Simulation summary

- ordered Mg0.5Zn0.5O (No. 166): MACE-MPA-0 (machine-learned potential) relative total energy (Cm phase taken as zero) 36.23 meV atom⁻¹
- Au2SnBi (No. 166): rMS-RPBEl (remark: doubtful: it includes the strain energy of another functional's geometry) relative total energy (Cm phase taken as zero) 60.72 meV atom⁻¹
- SrRh2SiGe (No. 107): WC (remark: doubtful: it includes the strain energy of another functional's geometry) relative total energy (Cm phase taken as zero) -5.13 meV atom⁻¹
- CuZr (Pm-3m): EAM (force field) (remark: doubtful) relative total energy (Cm phase taken as zero) -90.05 meV atom⁻¹